Task: estimate the PBEsol ΔSCF on r²SCAN+rVV10 geometries result for an O atom (bonded to 2 Si of the surface) of adsorbed atomic O on H/Si₀.₅Ge₀.₅(100)-(2×1) with two H per dimer, one on each atom (surface concentration Γ = 0.82 nm⁻²) (remark: one random arrangement of the alloy; a bond of the surface opens).
Answer: EB(O 1s) (adsorbate-free surface E_vac = 0, calibrated to one experimental line) 535.89 eV

Task: estimate the r²SCAN with semicore states result for an O atom (bonded to 4 In at 2.09 to 2.27 Å) in a-InGaO (In:Ga = 1:1) (defect-free quenched configuration #4) (remark: such values missed their lab check; a learned potential made the glass).
Answer: C_Q(¹⁷O) -2.19 MHz

Task: estimate the HSE06 (relaxed in HSE06) result for one added water molecule (whole or as two hydroxyls) in amorphous InGaZnO4 (at a site beside a void where it rests at charge 0 as two hydroxyls, with O bonded to In at 2.15 Å, In at 2.25 Å, Ga at 2.27 Å, and O bonded to Zn at 2.05 Å, Zn at 2.12 Å, In at 2.38 Å, Fermi level at the conduction band minimum, against water vapour) (remark: a learned potential made the glass; not checked against measurements, and a related check on crystals missed; without dispersion; one site in one model).
Answer: energy of formation for charge state 0 -0.27 eV

Task: estimate the r²SCAN+rVV10 result for the etch step (*NH)(*O)2SiF + CH3F(g) → (*O)2SiF2···*NH(CH3) (CH3F adding across the Si-N back bond; NH in place of one of the site's O neighbours) on SiO₂(101) (α-cristobalite) with a surface hydroxyl density of 4.9 nm⁻² in the form of single silanols (1.63 nm² supercell).
Answer: net Bader charge on the reacting Si atom at the saddle point 3.35 e, net Bader charge on the reacting N atom at the saddle point -1.79 e, net Bader charge on the reacting C atom at the saddle point 0.15 e and net Bader charge on the reacting F atom at the saddle point -0.77 e

Q: What does rev-vdW-DF2//r²SCAN+rVV10 give for the reaction Zr* + iPrOH(g) → Zr(OiPr)* + H* (on O) at a top Zr atom (originally bonded to 6 O) on uncovered monoclinic ZrO₂ (-111) (1.33 nm² supercell) (remark: not checked against measurements)?
A: The reaction energy of the ligand's uptake is -1.62 eV.

Q: What does optB88-vdW//rev-vdW-DF2 give for rutile rhodium(IV) oxide (remark: not checked against measurements; open d shells are described poorly without a U)?
A: The ΔGf(200 °C) from Rh(s) and O₂(g, 1 bar), harmonic approximation is -0.689 eV atom⁻¹, the ΔGf(300 °C) from Rh(s) and O₂(g, 1 bar), harmonic approximation is -0.624 eV atom⁻¹ and the ΔGf(400 °C) from Rh(s) and O₂(g, 1 bar), harmonic approximation is -0.560 eV atom⁻¹.

Q: What does optB88-vdW//rev-vdW-DF2 give for HCOOH* → HCOO* + H* on Mo(110) precovered with 10.7 O/nm² (supercell area of 1.12 nm²) (remark: not checked against measurements; the layer rearranges into a lower form than its reference; the layer has a lower arrangement that the search missed)?
A: The reaction energy at infinite separation of the adsorbed species is -1.07 eV.

Task: estimate the rev-vdW-DF2 result for a 3-layer WS₂ slab with the stacking sequence AbA-BaB-AbA (stacking listed bottom to top, anions in uppercase) (remark: not checked against measurements).
Answer: VB edge position relative to E_vac on the upper side -5.444 eV and conduction band minimum relative to the top vacuum level -4.251 eV